Calculated properties

Compound; Space group; System; Functional; Remark; Calculated band gap [eV]; expt.
VTi₂Si₃C₆; P3m1; at p = 4 GPa; HSE; -; 0.00; -
Sr2SnTe3; P-3m1; on the lattice of Ca2SnTe3; HSE; -; 1.77; -
uranium vanadium carbide (UVC₂); Pnma; uniaxial strain ε = +1.5% along [001]; HSE; -; 0.00; -
MgCN₂; R-3m; -3% [0001] uniaxial strain, lateral dimensions fixed; B3LYP; -; 5.76; -
Al₂TeSe; -; sheet; HSE; -; 2.34; -
Sr₂Au₂AsSb; P-6m2; -; HSE; -; 0.00; -
cesium cobalt oxide (CsCoO₂); Fd-3m; -; HLE17; -; 0.00; -
intermetallic TiNi₄Al₅; P4/mmm; -; TPSS; -; 0.00; -
B₃Al₅As₃Sb₅; R3m; -; rVV10; -; 0.00; -
Mo2CrMn3; R-3m; -; HSE; -; 0.00; -
HfAu4; I4/m; on the lattice of TiAu4; HSE; -; 0.00; -
hafnium cobalt silicide (HfCoSi); Pnma; -; BLYP; -; 0.00; -
uranium iridium germanide (UIr₂Ge₂); I4/mmm; +3% equibiaxial strain in (001); HSEsol; not the ground state; 0.00; -
Nb₄Co₄SiGe₃; P-43m; -; GGA-PBEsol; -; 1.01; -
intermetallic Li₂RhGa; F-43m; +2.4% equibiaxial strain in (001); GW (G0W0 from PBEsol); -; 0.00; -
scheelite LuNbO4; I41/a; -; TM; -; 3.99; -
InAl₂NAsP; Pm; -; HSE; -; 0.32; -
In2Ga3P5; Cm; +2.4% uniaxial strain along [010]; HSE; -; 1.93; Ga0.6In0.4P (alloy, F-43m): optical gap = 1.85 eV (continuous film 3-3.5 nm thick on GaP(111), made by In ion implantation and annealing, optical absorption edge extrapolation)
dysprosium tin oxide (DySnO); P4/nmm; -; HSE; not the ground state; 0.00; -
scandium tungsten nitride (ScWN₃); C2/m; -; HSE; -; 1.28; -
intermetallic Sc₄AuAg₂Cd; R-3m; uniaxial strain ε = +2% along [0001]; HSE; -; 0.00; -
LiMgLa₂Co₂Si₄; C222; -; HSE; -; 0.00; -
Cs5AuCl4; C2/m; -; r²SCAN; -; 3.87; -
Al₄B₂As₅Sb; P3m1; -; rSCAN; -; 0.00; -